Simulation summary

Within r²SCAN, orthorhombic SrMgIn2O5 (space group Pbam) is found to have a theoretical band-gap energy of 2.7 eV.
Within HSE06, orthorhombic Li2BeC3 (space group Pmma) is found to have a theoretical band-gap energy of 0.0 eV.
orthorhombic Cu2ZrGeO6 (space group Ibca) was studied in r²SCAN, where its theoretical band-gap energy equals 1.2 eV.
Within r²SCAN, MnGeO3 (space group R3c) is found to have a theoretical band-gap energy of 1.2 eV.
Within r2SCAN+rVV10, monoclinic Y2TiO5 (space group P2_1/m) is found to have a theoretical band-gap energy of 3.8 eV.
Within r2SCANh, rhombohedral Sm2O3 (space group R-3c) (remark: 4f levels left out) is found to have a theoretical band-gap energy of 5.3 eV. Experimentally, Sm2O3 (phase not stated) has a band gap of 5.0 eV.
Within r²SCAN, orthorhombic LiMn4Pt3 (space group Pmmm) is found to have a theoretical band-gap energy of 0.0 eV.
pyroxene-type BiGaO3 was studied in DD-r2SCANH with spin-orbit coupling, where its theoretical band-gap energy equals 3.6 eV.
Within HSE06+D3, monoclinic MnTiTe2 (space group P2_1/c) is found to have a theoretical band-gap energy of 0.9 eV.
monoclinic BaReO3 (space group C2/m) was studied in HSE06, where its theoretical band-gap energy equals 1.8 eV.
Within BEEF-vdW, La2Sn2Te (space group I4/mmm) is found to have a theoretical band-gap energy of 0.0 eV.
Within r²SCAN, tetragonal Ba2Ca3O5 (space group I4/mmm) is found to have a theoretical band-gap energy of 2.5 eV.
Within r²SCAN, orthorhombic LiAlB4C4 (space group Cmce) is found to have a theoretical band-gap energy of 1.5 eV.
Within r²SCAN, Mo4B (space group P4/mmm) is found to have a theoretical band-gap energy of 0.0 eV.
AgF (space group P63/mmc) was studied in r²SCAN, where its theoretical band-gap energy equals 0.2 eV. Experimentally, AgF (phase not stated) has a band gap of 2.8 eV (single crystal, indirect).
Within r²SCAN, orthorhombic MgInSi (space group Pnma) is found to have a theoretical band-gap energy of 0.0 eV.